First-principles data

rev-vdW-DF2 predicts that the reaction Ru(CH2)* → Ru* + CH2* on Ru(0001) has a Ru–C distance in the transition state, breaking bond of 2.50 Å, a ν‡ (magnitude of the imaginary frequency, fixed slab) of 166 cm^-1, a net adsorbate charge at the transition state from Bader analysis of -0.41 e and a ΔE_ZPE‡ for the forward reaction of -0.06 eV.